First-principles data

1. bare W(110), bis(acetylacetonato)dioxomolybdenum adsorbed on a full inhibitor layer of aniline (bound by aniline → C6H6N* + ½ H2; 2.7 per nm²), 1.48 nm² cell, gas at 10 Pa: transition-state theory on r²SCAN+rVV10 (remark: not checked against measurements; with estimated vibrations) log10 of the equilibrium fractional coverage of the molecular (non-dissociated) precursor state at 250 °C, ignoring its reactions 0.0
2. bare amorphous Al2O3, HfCl4 adsorbed on a full inhibitor layer of aniline (bound by aniline → C6H6N* + H*; 2.7 per nm²), less one molecule per cell,, 1.11 nm² cell, gas at 10 Pa: transition-state theory on optB88-vdW//r²SCAN+rVV10 (remark: not checked against measurements; one patch of a glass that a learned potential made; with estimated vibrations) log10 of the equilibrium fractional coverage of the molecular (non-dissociated) precursor state at 250 °C, ignoring its reactions 0.0